{"compound": "bare Si₀.₅Ge₀.₅(100) in the p(2×2) buckled-dimer reconstruction", "system": "surface Si atom (bonded to 3 Ge, and to S of the adsorbate; 0.5 Å below the adsorbate-free surface's top heavy atom) beside reacted H2S (split into SH (on Si) and H (on Ge)), surface coverage 0.82 nm⁻²", "method": "PBEsol ΔSCF on r²SCAN+rVV10 geometries", "remark": "its lab check passed, but had no case like this; one random arrangement of the alloy; other products may be lower", "silicon 2p3/2 ionisation energy referred to the adsorbate-free surface's vacuum level after calibration against a single measured line [eV]": 104.72, "ΔBE(Si 2p3/2) vs. the substrate peak [eV]": 0.43}
{"compound": "hexagonal Ru", "space_group": "P6₃/mmc", "system": "randomly distributed B interstitials, defect-to-lattice-site ratio 6.2:100", "method": "r²SCAN on PBEsol geometries", "density of states at the Fermi level [states/(eV atom)]": 0.75}
{"compound": "atomistic model 2 of SiO₂ on the (001) surface of silicon", "system": "O atom (bonded to 2 Si at 1.62 to 1.63 Å with an angle of 149°; 3.3 Å from the defect's centre; 0.6 Å into the amorphous SiO2 from the interface) at a Si dangling bond (backed by three Si, a centre of the Pb family) (charge 0; spin moment 1 μB; 1.1 Å into the Si from the interface) in a stack", "method": "r²SCAN ΔSCF on HSE06 geometries", "remark": "atoms' shifts narrowly missed their lab check; one small model of the interface; the mean of any spin-split line", "O 1s CLS vs. the same atom with the defect absent [eV]": -0.01}
{"compound": "product complex of the gas-phase ligand exchange MoF6 + Al(N(CH3)2)3 → Mo(N(CH3)2)F5 + Al(N(CH3)2)2F", "system": "spin multiplicity 1", "method": "ωB97X-V", "r_F–Al (extra reactant–reactant bond) [Å]": 1.90, "Mayer bond order of the additional F–Al bond between the two reactants": 0.42, "Hirshfeld charge of the first reactant fragment [e]": -0.25}
{"compound": "SiO2 on Si0.75Ge0.25(110) strained to Si", "system": "O atom (bonded to 1 H at 0.96 Å and 1 Si at 1.61 Å with an angle of 123°; 5.7 Å into the amorphous SiO2 from the interface) in a stack", "method": "HSE06 ΔSCF", "remark": "atoms' shifts narrowly missed their lab check; one small model of the interface", "O 1s chemical shift from the average binding energy in the bulk-like region of the amorphous SiO₂ [eV]": 0.31}
{"compound": "W substituting for one Si atom at a depth of 1.9 Å in Co/Si-terminated CoSi₂(110)", "method": "BEEF-vdW on rescaled rev-vdW-DF2 geometries", "remark": "the same calculation in rev-vdW-DF2 missed its lab check on pure metals", "substitutional energy of W at the Si site (μ_W and μ_Si from the pure solids) [eV]": 0.88, "energy change on moving the impurity to this site from an equivalent site 3.8 Å below the surface [eV]": -0.21}
{"compound": "AlH(N(CH₃)₃)(a) → AlH(a) + N(CH₃)₃(a) on mixed Al/Rh-terminated RhAl (110)", "method": "r²SCAN+rVV10//rev-vdW-DF2", "remark": "the same calculation in rev-vdW-DF2 missed its lab check; further bonds break past the saddle", "intrinsic activation energy of the surface step, from the adsorbed reactant [eV]": 1.43}
{"compound": "the aqueous equilibrium [Pt(OH)2(H2O)2] ⇌ [Pt(OH)3(H2O)]⁻ + H⁺", "method": "ωB97M-V/SMD//B3LYP-D4 with no outer waters and a literature proton hydration energy", "remark": "this method missed its lab check; the method's mean absolute error on like measurements is 4.1 log units", "−log₁₀ K_a (T = 25 °C)": 7.7, "Δ_rG° at 25 °C [kJ mol⁻¹]": 43.9}
{"compound": "a free-standing (011) film of 8 cation layers cut from polar orthorhombic (Pca21) Hf0.5Zr0.5O2", "system": "polar axis c, Hf and Zr in alternate planes, with 1 H2O taken up on each face per 37 Å² cell", "method": "r²SCAN+rVV10", "remark": "not checked against measurements; it may have no barrier to the lower form; only metastable", "average M–O_2c bond length on the negative polar face [Å]": 2.03, "average partial charge (Bader) of O with cation coordination number 2 at the negative polar surface [e]": -1.27, "average M–O_3c bond length on the negative polar face [Å]": 2.09, "average partial charge (Bader) of O with cation coordination number 3 at the negative polar surface [e]": -1.30, "mean bond distance to the cation for 1-coordinate OH on the negatively polarised face [Å]": 1.95, "mean atoms-in-molecules (AIM) charge of OH linked to 1 cation on the negatively poled face [e]": -0.62}
{"compound": "hexagonal Pd₅Ca", "space_group": "P6/mmm", "system": "r2SCAN-relaxed structure", "method": "hybrid DFT (HSE06)", "a-axis ρ₀λ figure of merit in the constant-mean-free-path approximation [×10⁻¹⁶ Ω m²]": 13.2, "ρλ along the c axis at constant λ [×10⁻¹⁶ Ω m²]": 7.14, "ρ×λ figure of merit (constant mean free path, from the isotropic average of the conductivity tensor) [×10⁻¹⁶ Ω m²]": 10.3}
{"compound": "second transition state in the aqueous oxidation of the Si-H bond of SiF3-H by HO2⁻", "system": "3 further explicit waters, etchant at 1 mol/L, multistep oxidation; at this point: H-O forms, Si-H breaks and O-O breaks", "method": "B3LYP-D4/C-PCM", "d(Si–H) for the bond to the leaving group [Å]": 1.600, "absolute value of the imaginary frequency [cm⁻¹]": 734}
{"compound": "amorphous Zr2Al2O7", "system": "one He atom, at one cell's lowest site, centred 2.29 Å from the nearest atom of the undisturbed glass, closest contact He to O 2.38 Å", "method": "r²SCAN on r²SCAN+rVV10 geometries", "remark": "not checked against measurements; a learned potential made the glass", "binding energy of the dissolved species in the host (free gas as zero, negative if bound) [eV]": 0.27}